hexagonal close-packed calcium, initially HCP by GGA-PBE (remark: doubtful: it includes the strain energy of another functional's geometry) → structural energy difference ΔE relative to the fcc phase 2.02 meV/atom
Pb (Im-3m) by r²SCAN (remark: doubtful) → structural energy difference ΔE relative to the fcc phase 48.22 meV/atom